m-HfO₂, indium dopant on a hafnium site (In_Hf), charge 0, spin 1/2, about C1 symmetry, nucleus: Hf with 7 O at 2.03 to 2.27 Å, 4.68 Å from the atom with the most spin
functional: DD-PBE0 on HSE06 geometries
remark: a lower, rearranged state exists; the isotropic part lacks core polarization
isotropic component of the ¹⁷⁷Hf hyperfine tensor: 7.66 MHz
¹⁷⁷Hf anisotropic hyperfine parameter b (A∥ = a + 2b): 0.90 MHz